Crystal; Space group; Theory; Remark; Formation energy per atom [eV atom⁻¹]
rhombohedral ordered Cu3Se1.5S0.5; R3; MACE-MPA-0 (machine-learned potential); -; -0.1
monoclinic AuAgSe2; C2/m; HSE06; doubtful: it includes the strain energy of another functional's geometry; -0.1
cubic PtV6Si; Pm-3; PET-OMAD-S (machine-learned potential); -; -0.5
orthorhombic Ir3Ru3Cr2; Fmmm; PET-OMat-S (machine-learned potential); -; -0.1
orthorhombic ordered Cs0.25Rb0.25Li0.5Br0.75Cl0.25; Amm2; PET-OMat-S (machine-learned potential); -; -1.8
orthorhombic AlGaS3; Cmc2_1; LDA; -; -1.0
tetragonal Al7Y2Mg; P-4m2; WC; doubtful: it includes the strain energy of another functional's geometry; -0.2
tetragonal Ga4Ti2Sc; I4/mmm; SCAN; doubtful: it includes the strain energy of another functional's geometry; -0.6